{"formula": "bare Al(111)", "case": "surface Al atom (bonded to 9 Al, and to Zn of the adsorbate; 0.1 Å above the adsorbate-free surface's top heavy atom; one of 3 alike) beside reacted ZnEt2 (split into C2H5Zn (on Al) and C2H5 (on Al)), coverage 0.91 per nm²", "xc": "r2SCAN+rVV10", "remark": "other products may be lower", "shortest bond length Al-Al [Å]": 2.78, "longest bond length Al-Al [Å]": 2.91, "bond length Al-Zn (to the adsorbate) [Å]": 2.60}
{"formula": "Hf/N-terminated HfN(100) with adsorbed Hf(NH3)F3", "xc": "rev-vdW-DF2", "remark": "this method missed its lab check; the program warned about an electronic state", "formation energy (against Hf(s), HF(g), NH3(g) and H2(g)) [eV]": -7.75}
{"formula": "the gas-phase dissociative ionization e⁻ + TiO(OH)2 → TiO(OH) + OH⁺ + 2 e⁻", "xc": "PBE0-D3(BJ)//ωB97X-D3(BJ)", "remark": "not checked against measurements", "thermochemical threshold energy at 0 K [eV]": 18.10}
{"formula": "gas-phase dissociation NEtMe → CH3NCHCH3 + H", "case": "parent molecule: ethylmethylaminyl radical", "xc": "PBE0-D3(BJ)//ωB97X-D3(BJ)", "remark": "not checked against measurements", "bond dissociation energy at 0 K [eV]": 1.35}